InGeS₃ (space group #12), pressure: 1 GPa
functional: HSE06+D3(BJ)
calculated band gap: 1.5 eV

PdNi₂InSb (space group #156)
functional: HSE
formation energy: -0.4 eV/atom

Ta4InGa (space group C2/m), +2% biaxial strain in the (001) plane
functional: r²SCAN
density of states within about 0.2 eV of the Fermi level: 0.795 states/eV per atom
energy relative to the unstrained cell: 6.692 meV/atom
mean in-plane stress, positive in tension: 2.895 GPa

Zr₆PdSe₂ (space group #189), pressure: 10 GPa
functional: r2SCAN+SOC
volume: 19 Å³/atom

ScAlGe (space group #63)
functional: HSE
remark: doubtful: it includes the strain energy of another functional's geometry
formation energy: -0.7 eV/atom

RaTiF₆ (space group #166)
functional: GGA-PBEsol
formation energy: -3.7 eV/atom

AgNi₂SbTe₄ (space group #121)
functional: GGA-PBEsol
density of states within about 0.2 eV of the Fermi level: 0.660 states/eV per atom
shear modulus (Hill average): 9.63 GPa
Young's modulus (Hill average): 27.42 GPa
elastic constant C11: 70.61 GPa
elastic constant C12: 54.53 GPa
elastic constant C13: 55.04 GPa

Ca₂HgO₂Br₂ (space group #12)
functional: MGGAC
mean electron effective mass: 0.56 m_e